When orthorhombic Ba$_4$KSb$_3$ [Pnma, no. 62] is calculated with r²SCAN+rVV10, the net magnetization is 0.00 Bohr magnetons per atom.
When rhombohedral CaO$_3$Zr [R3c, no. 161] is calculated with HSE, the net magnetization is 0.00 Bohr magnetons per atom.
When monoclinic Ca$_6$LiNb$_{16}$O$_{32}$ [P2, no. 3] is calculated with r²SCAN, the net magnetization is 0.00 Bohr magnetons per atom.
We ran r²SCAN+rVV10 on tetragonal AgF$_4$Rb [I4/mcm, no. 140] and found that its net magnetization is 0.00 Bohr magnetons per atom.
We ran r²SCAN+rVV10 on CuInZrSe2S [Cmcm] and found that its net magnetization is 0.00 Bohr magnetons per atom.
We ran r²SCAN on rhombohedral AgO$_3$Ta [R$\bar{3}$c, no. 167] and found that its net magnetization is 0.00 Bohr magnetons per atom.
When orthorhombic InLi$_3$N$_2$ [Ibam, no. 72] is calculated with r²SCAN, the net magnetization is 0.00 Bohr magnetons per atom.
When rhombohedral In$_2$Mn$_3$O$_{18}$Te$_3$ [R32, no. 155] is calculated with r²SCAN (remark: the magnetic order is undecided), the net magnetization is 0.12 Bohr magnetons per atom.
We ran r²SCAN on monoclinic HgF$_2$·H$_2$O [P2$_1$/c, no. 14] and found that its net magnetization is 0.00 Bohr magnetons per atom.
We ran r²SCAN on orthorhombic As$_2$BeGe [Pca2$_1$, no. 29] and found that its net magnetization is 0.00 Bohr magnetons per atom.
We ran r²SCAN on hexagonal Be$_4$ReW [P6$_3$mc, no. 186] and found that its net magnetization is 0.00 Bohr magnetons per atom.
We ran r²SCAN+U on cubic Mg$_3$O$_4$V [Pm$\bar{3}$m, no. 221] and found that its net magnetization is 0.00 Bohr magnetons per atom.